Compound & Space group & System & Method & Remark & Result \\
\hline
Ba$_2$AuAs & R$\bar{3}$m & - & DFT-r2SCAN & without LO-TO splitting & highest optical phonon frequency at Γ 127 cm-1 \\
Fe$_2$RuCo$_3$Ga$_6$ & C2/m & - & DFT-r2SCAN & doubtful & density of states N(E) averaged over approximately E$_F$ ± 0.4 eV 0.452 states/eV per atom; maximum phonon frequency at Γ (simulation cell) 293.6 cm-1; highest spin moment of any atom 2.316 μB \\
AgCu$_5$ & P4/mmm & uniaxial [110] strain of -1.5% & DFT-HSE06 & doubtful: the k-mesh, or the interpolation on it, may be too coarse; without LO-TO splitting & highest optical phonon frequency at Γ 222 cm-1 \\
CaY$_2$Ru & P4/mmm & - & rMS-RPBEl & doubtful & average Fermi velocity 2.890 10⁵ m/s \\